surface reaction RhCl(PF3)2* → Rh(PF3)2* + Cl* on the Si-terminated MnP-type RhSi(011) surface (axes b < a < c); rev-vdW-DF2 (remark: this method missed its lab check; the barrier may be too low, as DFT didn't follow the whole path; it probably has a faster way to split); energy barrier for the surface reaction from the adsorbed initial state 0.53 eV; TS energy vs. gas-phase reactant -3.29 eV
isolated neutral Cu–Sb diatomic system, lowest-energy state found, with respect to the isolated atoms; scalar-relativistic Hartree-Fock (remark: not checked against measurements); E<sub>int</sub> at R = 1.3 Å 41.71 eV; E<sub>int</sub> at R = 1.4 Å 27.21 eV; E<sub>int</sub> at R = 1.5 Å 17.69 eV; E<sub>int</sub> at R = 1.6 Å 11.49 eV; E<sub>int</sub> at R = 1.8 Å 4.657 eV; E<sub>int</sub> at R = 2 Å 1.605 eV
amorphous TiO2 with 4.1 OH per nm², reaction O-H* + Mo(MeCp)(CO)2(NO) → O-Mo(CO)2(NO)* + MeCpH (Mo(MeCp)(CO)2(NO) = dicarbonyl(methylcyclopentadienyl)(nitrosyl)molybdenum), 1.46 nm² cell; optB88-vdW//r2SCAN+rVV10 (remark: r2SCAN+rVV10 missed its lab check on barriers; one patch of a glass that a learned potential made); surface reaction barrier starting from the adsorbed state 1.02 eV; TS energy relative to separated reactants -0.10 eV
Ni<sub>2</sub>Si (dinickel silicide) [Pnma], self-supporting film (orientation (001), thickness 0.35 nm), 6 atomic layers thick, Ni surface and Si subsurface layers on each side, 0.64 Å apart before relaxation; RPBE on rescaled r2SCAN geometries (remark: this method missed its lab check on elements' work functions); electron work function 4.36 eV
an interstitial N2 molecule in amorphous InGaZnO4 of low density (4.75 g/cm³), mean over sites beside voids, Fermi level at the conduction band minimum, against N2 gas; DD-PBE0 (remark: a learned potential made the glass; not checked against measurements; without dispersion); formation energy in charge state 0 -0.08 eV
Ag (metallic silver), S<sub>Ag</sub>; GGA-PBEsol (remark: this method missed its lab check); V<sub>rel</sub> 1.0 Å3; slope of the defect formation energy versus biaxial strain in the (111) plane (tensile positive) -8 meV/%; slope of defect formation energy vs. axial tensile strain, uniaxial stress in the [100] direction -1 meV/%
Si [Fd-3m], B on Si's site at the Lomer edge dislocation, Burgers vector 1/2⟨110⟩, line along ⟨110⟩, glide plane (001), core structure: 5/7 ring, one defect per 15.4 Å of line; HSE06 on r2SCAN geometries (remark: the same calculation in r2SCAN missed its lab check; may be wrong, to judge by measurements; the crystal between the cell's cores is strongly sheared); defect–dislocation interaction energy at defect charge q = -1, with attraction counted as positive 0.86 eV
Si–O bond cleavage in Si(OH)<sub>2</sub>F-OH by HF with H<sub>3</sub>O⁺ in aqueous solution, 3 additional explicit water molecules, 1 M preassociated etchant, associative pathway; PBE0-D3(BJ)/SMD//B3LYP-D4 (remark: this method missed its lab check); ΔG‡ at 25 °C (maximum rise in G from the reactants or any prior minimum) 48.9 kJ/mol; log10(k<sub>Eyring</sub>/s⁻¹) per bond at 25 °C with 1 mol/L pre-associated etchant 4.2
an O vacancy with 2 N in place of 2 O beside it near the interface of amorphous Al2O3 on amorphous InGaZnO4, 5.1 Å into the amorphous Al2O3 from interface 1; HISS (remark: one site in one model; shallow levels aren't counted; the defect moves or rebonds away from this site; includes a wider rearrangement of the stack); equilibrium charge state for E<sub>F</sub> = E<sub>VBM</sub> of a-InGaZnO<sub>4</sub> 4 e; stable charge state at the CBM of amorphous InGaZnO<sub>4</sub> 0.00 e
pristine β-Si<sub>3</sub>N<sub>4</sub>(0001), Cl atom (in BCl2; bonded to B, and to Si of the surface) of reacted BCl3 (split into BCl2 (on N and Si) and Cl (on Si)), adsorbed at a surface density of 0.67 × 10¹⁴ per cm²; r2SCAN ΔSCF on r2SCAN+rVV10 geometries (remark: its lab check passed, but had no case like this; the surface is metastable, as it has a lower form; other products may be lower); E<sub>B</sub>(Cl 2p3/2) (adsorbate-free surface E<sub>vac</sub> = 0, calibrated to one experimental line) 206.90 eV
(N<sub>2</sub>)_i in a-InGaO (In:Ga = 2:1), relative to N<sub>2</sub> gas with E<sub>F</sub> at the conduction band minimum, for a void-adjacent site whose q = 0 configuration is molecular N<sub>2</sub> with neither N metal-bound; r²SCAN (remark: a learned potential made the glass; not checked against measurements; without dispersion; one site in one model); formation energy in charge state 0 2.11 eV
Dy-substituted m-phase ZrO<sub>2</sub> (P21/c) with a Dy cation fraction of 18.8% and a compensating O-vacancy fraction of 4.69%, unstressed, disorder represented by a single Zr<sub>26</sub>Dy<sub>6</sub>O<sub>61</sub> quasirandom cell; GGA-PBEsol (remark: not checked against measurements); shortest cell edge in the pseudocubic setting 5.201 Å; second-longest pseudocubic lattice parameter 5.230 Å; longest pseudocubic lattice parameter 5.336 Å